Computed values

## amorphous InGaZnO4, Ga atom (bonded to 4 O; 3.43 Å from the defect) at interstitial H (charge -1; as a hydroxyl; nearest metals Zn at 2.2 Å, Zn at 2.4 Å, In at 2.8 Å, Ga at 2.9 Å and Zn at 3.1 Å)
LAK on r²SCAN geometries results
remark: such values missed their lab check; a learned potential made the glass; metals trap two of the electrons, and in HSE06 such forms are almost never as stable as charge +1; includes a lasting rearrangement of the glass
quadrupole coupling C_Q of ⁷¹Ga: -13.8 MHz

## amorphous Ga2O3, Ga atom (bonded to 6 O; 3.82 Å from the defect) at an O vacancy holding one H (charge +1; as H on metal; the missing O was bonded to 4 Ga; nearest metals Ga at 1.8 Å, Ga at 2.1 Å, Ga at 2.2 Å, Ga at 2.3 Å and Ga at 3.4 Å)
HSE06 on r²SCAN geometries results
remark: such values missed their lab check; a learned potential made the glass
quadrupole coupling C_Q of ⁷¹Ga: -12.7 MHz

## amorphous multicomponent oxide with In, Ga and Zn cations in a mole ratio of 2:2:1, Ga atom (bonded to 5 O at 1.88 to 2.09 Å), quenched sample no. 2, free of defects
LAK on r²SCAN geometries results
remark: such values missed their lab check; a learned potential made the glass
quadrupole coupling C_Q of ⁷¹Ga: -11.7 MHz

## amorphous multicomponent oxide with In, Ga and Zn cations in a mole ratio of 1:3:2, Ga atom (bonded to 4 O; 2.98 Å from the defect) at interstitial H (charge -1; as a hydroxyl; nearest metals Ga at 2.3 Å, Zn at 2.5 Å, Ga at 2.8 Å, Zn at 2.8 Å and Ga at 2.9 Å)
r²SCAN results
remark: such values missed their lab check; a learned potential made the glass; metals trap two of the electrons, and in HSE06 such forms are almost never as stable as charge +1
quadrupole coupling C_Q of ⁷¹Ga: 19.1 MHz
field-gradient asymmetry η: 0.21

## amorphous gallium zinc oxide with an atomic Ga:Zn ratio of 5:1, Ga atom (neighbours O at 1.87, 1.87, 1.94 and 1.95 Å; H at 1.68 Å; nearest metal Ga at 2.83 Å; 1.68 Å from the defect) at an O vacancy holding two H (charge 0; as two H on metals; the missing O was bonded to 2 Ga and 2 Zn; nearest metals Zn at 1.8 Å, Ga at 2.0 Å, Ga at 2.1 Å, Zn at 2.3 Å and Ga at 3.3 Å)
HSE06 on r²SCAN geometries results
remark: such values missed their lab check; a learned potential made the glass
quadrupole coupling C_Q of ⁷¹Ga: 14.7 MHz
field-gradient asymmetry η: 0.47

## amorphous indium gallium oxide with an atomic In:Ga ratio of 1:5, Ga atom (bonded to 4 O; 3.43 Å from the defect) at an O vacancy (charge 0; the missing O was bonded to 3 Ga; nearest metals Ga at 1.5 Å, Ga at 1.6 Å, Ga at 2.3 Å, In at 3.1 Å and Ga at 3.4 Å)
LAK on r²SCAN geometries results
remark: such values missed their lab check; a learned potential made the glass
quadrupole coupling C_Q of ⁷¹Ga: 10.5 MHz

## amorphous multicomponent oxide with In, Ga and Zn cations in a mole ratio of 1:2:1, Ga atom (bonded to 4 O; to 5 O without the defect; 3.78 Å from the defect) at an O vacancy holding one H (charge -1; as H on metal; the missing O was bonded to 2 In and 1 Ga; nearest metals Ga at 1.6 Å, In at 1.9 Å, In at 2.3 Å, In at 3.2 Å and Zn at 3.3 Å)
HSE06 on r²SCAN geometries results
remark: such values missed their lab check; a learned potential made the glass; metals trap two of the electrons, and in HSE06 such forms are almost never as stable as charge +1
quadrupole coupling C_Q of ⁷¹Ga: 22.0 MHz